{"formula": "carborundum", "sg": "P6₃mc, #186", "case": "cleavage along the (101̄1) plane, 4H, interlayer spacing 0.48 Å at the cut, complementary Si- and C-terminated faces", "xc": "r2SCAN meta-GGA", "max. atomic magnetic moment (rigid opening displacement δ = 1.05 Å) [μ_B]": 0.21, "max. atomic magnetic moment (rigid opening displacement δ = 1.4 Å) [μ_B]": 0.41, "max. atomic magnetic moment (rigid opening displacement δ = 1.9 Å) [μ_B]": 0.68, "max. atomic magnetic moment (rigid opening displacement δ = 2.6 Å) [μ_B]": 0.85, "max. atomic magnetic moment (rigid opening displacement δ = 3.6 Å) [μ_B]": 0.89}
{"formula": "titanium monosilicide", "sg": "Pnma, #62", "case": "isolated [001] nanowire with a diameter of 0.82 nm, made, 18 atoms per unit cell, composition Ti₉Si₉", "xc": "r2SCAN meta-GGA", "remark": "magnetic here, unlike the bulk, perhaps spuriously; a lower magnetic state may have been missed", "maximum atomic magnetic moment [μ_B]": 0.84, "minimum atomic magnetic moment m_min (negative when opposite to the largest moment) [μ_B]": -0.25, "Σμ_i over all atoms in the 18-atom cell [μ_B]": 0.54}
{"formula": "elemental tantalum", "sg": "Im3̄m, #229", "case": "isolated [110] nanowire with a diameter of 0.63 nm, made, periodic cell containing 8 atoms", "xc": "RPBE on rescaled r2SCAN geometries", "remark": "functionals differ widely on its moments; its moments gain little, and may vanish with more k-points", "maximum atomic magnetic moment [μ_B]": 0.00}
{"formula": "TiN", "sg": "Fm-3m", "case": "free-standing 0.37 nm thick (111) film, 3 atomic layers, both faces Ti-terminated", "xc": "PBEsol on rescaled r2SCAN geometries", "maximum atomic magnetic moment [μ_B]": 0.42, "minimum atomic magnetic moment m_min (negative when opposite to the largest moment) [μ_B]": -0.42, "Σμ_i over all atoms in the 3-atom cell [μ_B]": 0.00}
{"formula": "NbAs", "sg": "I41md", "case": "free-standing 1.21 nm thick (100) film, 7 atomic layers", "xc": "r2SCAN meta-GGA", "remark": "magnetic here, unlike the bulk, perhaps spuriously; functionals differ widely on its moments", "maximum atomic magnetic moment [μ_B]": 0.49, "minimum atomic magnetic moment m_min (negative when opposite to the largest moment) [μ_B]": -0.20, "Σμ_i over all atoms in the 28-atom cell [μ_B]": 0.70}
{"formula": "osmium", "sg": "P6₃/mmc, #194", "case": "isolated [0001] nanowire with a diameter of 0.64 nm, made, periodic cell containing 10 atoms", "xc": "PBEsol on rescaled r2SCAN geometries", "remark": "functionals differ widely on its moments", "maximum atomic magnetic moment [μ_B]": 0.09, "minimum atomic magnetic moment m_min (negative when opposite to the largest moment) [μ_B]": -0.09, "Σμ_i over all atoms in the 10-atom cell [μ_B]": 0.00}
{"formula": "titanium monoaluminide", "sg": "P4/mmm, #123", "case": "isolated [110] nanowire with a diameter of 0.47 nm, made, indices of the four-atom cell, 3 atoms per repeat, as Al2Ti", "xc": "r2SCAN meta-GGA", "remark": "the relaxation wasn't fully converged; magnetic here, unlike the bulk, perhaps spuriously; another spin state competes", "maximum atomic magnetic moment [μ_B]": 1.41, "minimum atomic magnetic moment m_min (negative when opposite to the largest moment) [μ_B]": 0.02, "Σμ_i over all atoms in the 3-atom cell [μ_B]": 1.45}
{"formula": "ruthenium monoaluminide", "sg": "Pm3̄m, #221", "case": "isolated [100] nanowire with a diameter of 1.84 nm, made, 60 atoms per unit cell, composition Al₃₀Ru₃₀", "xc": "PBEsol on rescaled r2SCAN geometries", "remark": "functionals differ widely on its moments", "maximum atomic magnetic moment [μ_B]": 0.00}
{"formula": "titanium disilicide", "sg": "Fddd, #70", "case": "isolated [100] nanowire with a diameter of 0.58 nm, made, axes chosen so that a < b < c, 9-atom Ti₃Si₆ repeat unit", "xc": "PBEsol on rescaled r2SCAN geometries", "remark": "partly reconstructed from the ideal cut", "maximum atomic magnetic moment [μ_B]": 0.62, "minimum atomic magnetic moment m_min (negative when opposite to the largest moment) [μ_B]": -0.01, "Σμ_i over all atoms in the 9-atom cell [μ_B]": 1.37}
{"formula": "cobalt metal", "sg": "Fm3̄m, #225", "case": "isolated 0.49 nm thick (110) slab, number of atomic layers N = 4", "xc": "DFT (PBEsol)", "maximum atomic magnetic moment [μ_B]": 1.81, "minimum atomic magnetic moment m_min (negative when opposite to the largest moment) [μ_B]": 1.60, "Σμ_i over all atoms in the 4-atom cell [μ_B]": 6.82}
{"formula": "CoAl", "sg": "Pm-3m", "case": "free-standing 0.42 nm thick (100) film, 3 atomic layers, both faces Al-terminated", "xc": "r2SCAN on rescaled PBEsol geometries", "maximum atomic magnetic moment [μ_B]": 0.98, "minimum atomic magnetic moment m_min (negative when opposite to the largest moment) [μ_B]": 0.04, "Σμ_i over all atoms in the 3-atom cell [μ_B]": 1.06}
{"formula": "columbium", "sg": "Im3̄m, #229", "case": "isolated 0.67 nm thick (111) slab, number of atomic layers N = 7", "xc": "PBEsol on rescaled r2SCAN geometries", "remark": "functionals differ widely on its moments", "maximum atomic magnetic moment [μ_B]": 0.00}
{"formula": "elemental rhodium", "sg": "Fm3̄m, #225", "case": "isolated 1.32 nm thick (111) slab, number of atomic layers N = 6", "xc": "r2SCAN meta-GGA", "remark": "magnetic here, unlike the bulk, perhaps spuriously; functionals differ widely on its moments", "maximum atomic magnetic moment [μ_B]": 0.36, "minimum atomic magnetic moment m_min (negative when opposite to the largest moment) [μ_B]": -0.12, "Σμ_i over all atoms in the 6-atom cell [μ_B]": 0.76}
{"formula": "tantalum(III) nitride", "sg": "P6̄m2, #187", "case": "isolated [0001] nanowire with a diameter of 0.62 nm, made, 8 atoms per unit cell, composition Ta₄N₄", "xc": "r2SCAN meta-GGA", "remark": "partly reconstructed from the ideal cut; magnetic here, unlike the bulk, perhaps spuriously", "maximum atomic magnetic moment [μ_B]": 0.34, "minimum atomic magnetic moment m_min (negative when opposite to the largest moment) [μ_B]": -0.34, "Σμ_i over all atoms in the 8-atom cell [μ_B]": 0.00}
{"formula": "vanadium disilicide", "sg": "P6₂22, #180", "case": "isolated 0.42 nm thick (0001) slab, number of atomic layers N = 2", "xc": "PBEsol on rescaled r2SCAN geometries", "maximum atomic magnetic moment [μ_B]": 1.23, "minimum atomic magnetic moment m_min (negative when opposite to the largest moment) [μ_B]": -1.23, "Σμ_i over all atoms in the 6-atom cell [μ_B]": 0.00}
{"formula": "NiAl", "sg": "Pm-3m", "case": "free-standing 0.56 nm diameter [100] nanowire, 6 atoms per repeat, as Al3Ni3", "xc": "r2SCAN meta-GGA", "remark": "magnetic here, unlike the bulk, perhaps spuriously; functionals differ widely on its moments; its moments gain little, and may vanish with more k-points", "maximum atomic magnetic moment [μ_B]": 0.40, "minimum atomic magnetic moment m_min (negative when opposite to the largest moment) [μ_B]": 0.00, "Σμ_i over all atoms in the 6-atom cell [μ_B]": 0.90}
{"formula": "RuSi", "sg": "Pm-3m", "case": "free-standing 0.55 nm diameter [110] nanowire, 8 atoms per repeat, as Ru4Si4", "xc": "r2SCAN meta-GGA", "remark": "magnetic here, unlike the bulk, perhaps spuriously", "maximum atomic magnetic moment [μ_B]": 0.70, "minimum atomic magnetic moment m_min (negative when opposite to the largest moment) [μ_B]": -0.02, "Σμ_i over all atoms in the 8-atom cell [μ_B]": 1.78}
{"formula": "Mo3Al", "sg": "Pm-3n", "case": "free-standing 0.68 nm thick (100) film, 5 atomic layers, both faces Al/Mo-terminated", "xc": "r2SCAN meta-GGA", "remark": "magnetic here, unlike the bulk, perhaps spuriously; functionals differ widely on its moments", "maximum atomic magnetic moment [μ_B]": 0.12, "minimum atomic magnetic moment m_min (negative when opposite to the largest moment) [μ_B]": -0.12, "Σμ_i over all atoms in the 11-atom cell [μ_B]": 0.00}
{"formula": "ZrN", "sg": "Fm-3m", "case": "free-standing 0.44 nm diameter [111] nanowire, 10 atoms per repeat, as Zr5N5", "xc": "r2SCAN meta-GGA", "remark": "magnetic here, unlike the bulk, perhaps spuriously", "maximum atomic magnetic moment [μ_B]": 0.18, "minimum atomic magnetic moment m_min (negative when opposite to the largest moment) [μ_B]": -0.03, "Σμ_i over all atoms in the 10-atom cell [μ_B]": 0.42}
{"formula": "molybdenum monophosphide", "sg": "P6̄m2, #187", "case": "isolated 0.8 nm thick (0001) slab, 5 atomic planes, Mo termination on each side, ordered H adsorption on the top surface at 5.5 atoms nm⁻²", "xc": "RPBE on rescaled r2SCAN geometries", "remark": "functionals differ widely on its moments", "maximum atomic magnetic moment [μ_B]": 0.00}
{"formula": "elemental iron", "sg": "Im3̄m, #229", "case": "cleavage along the (100) plane, split where the atomic layer spacing is 1.39 Å", "xc": "DFT (PBEsol)", "max. atomic magnetic moment (rigid opening displacement δ = 0.15 Å) [μ_B]": 2.26, "max. atomic magnetic moment (rigid opening displacement δ = 0.3 Å) [μ_B]": 2.37, "max. atomic magnetic moment (rigid opening displacement δ = 0.45 Å) [μ_B]": 2.46, "max. atomic magnetic moment (rigid opening displacement δ = 0.6 Å) [μ_B]": 2.52, "max. atomic magnetic moment (rigid opening displacement δ = 0.8 Å) [μ_B]": 2.57, "max. atomic magnetic moment (rigid opening displacement δ = 1.05 Å) [μ_B]": 2.64}
{"formula": "C", "sg": "P63/mmc", "case": "cleavage on the (10-10) plane, graphitic structure, a cut that shares one atomic plane's atoms between the two sides", "xc": "r2SCAN+rVV10", "remark": "r2SCAN probably overstates the clean faces' magnetism; this cut was chosen for its relaxed work, and a flat one may break fewer bonds", "max. atomic magnetic moment (rigid opening displacement δ = 3.6 Å) [μ_B]": 0.78, "largest site magnetic moment with the two halves moved rigidly far apart [μ_B]": 0.78}
{"formula": "elemental silicon", "sg": "Fd3̄m, #227", "case": "cleavage along a (111) plane decorated with Cu interstitials, 1.95 Cu atoms/nm² (1 per 4 primitive surface cells), charge-neutral supercell, cleaved between atomic layers 2.36 Å apart", "xc": "r2SCAN meta-GGA", "max. atomic magnetic moment (rigid opening displacement δ = 1.4 Å) [μ_B]": 0.06, "max. atomic magnetic moment (rigid opening displacement δ = 2.2 Å) [μ_B]": 0.24, "largest site magnetic moment with the two halves moved rigidly far apart [μ_B]": 0.26}
{"formula": "platinum", "sg": "Fm3̄m, #225", "case": "isolated [111] nanowire with a diameter of 0.73 nm, made, periodic cell containing 19 atoms", "xc": "RPBE on rescaled PBEsol geometries", "maximum atomic magnetic moment [μ_B]": 0.58, "minimum atomic magnetic moment m_min (negative when opposite to the largest moment) [μ_B]": 0.13, "Σμ_i over all atoms in the 19-atom cell [μ_B]": 3.70}